## β-Si3N4(0001) with 6.0 NH2 and 6.0 NH per nm², band of the N-H stretch of weakly hydrogen-bonded NH bonded to two Si (one mode per cell) at the reacting site before the step N-MoF5* + N2H4 → N-MoF4(NHNH2)* + HF (earlier: MoF6 binds at N-H and loses F as HF; one surface proton had also moved), 1.5 nm² cell
r2SCAN+rVV10 results
remark: such values missed their lab check in r2SCAN+rVV10; rough for a hydrogen-bonded group
0→1 transition wavenumber (Morse oscillator estimate): 3182 cm^-1

## CNH₂* dissociation into NH₂* and C* on the Al-terminated RuAl(100) surface
r2SCAN+rVV10//rev-vdW-DF2 results
remark: the same calculation in rev-vdW-DF2 missed its lab check
reaction barrier measured from the adsorbed reactant: 0.70 eV